First-principles data

Task: estimate the MACE-MPA-0 (machine-learned potential) result for the thorium thallium gold selenide ThTlAuSe$_{3}$ in Cmcm (remark: without LO-TO splitting).
Answer: top optical phonon 177 cm⁻¹

Task: estimate the PBEsol result for the Ta-Cr-Al compound TaCrAl$_{6}$ in P4/mmm (remark: without LO-TO splitting).
Answer: top optical phonon 377 cm⁻¹

Task: estimate the PET-OMat-S (machine-learned potential) result for the silver tin arsenide AgSnAs in C2 (remark: without LO-TO splitting).
Answer: top optical phonon 225 cm⁻¹

Task: estimate the PET-MAD-S 1.6 (machine-learned potential) result for Cs3Cu2Cl3IBr in I-4m2 (remark: without LO-TO splitting).
Answer: top optical phonon 253 cm⁻¹